DFT results

HSE predicts that MoN (molybdenum mononitride) in P63/mmc (-2.4% biaxial strain in the (10-10) plane) has a lowest optical-branch frequency at the BZ center (negative for an imaginary mode) of 128.7 cm-1.
PET-OMat-S (machine-learned potential) predicts that TiWCN in I41md has a lowest optical-branch frequency at the BZ center (negative for an imaginary mode) of 72.41 cm-1.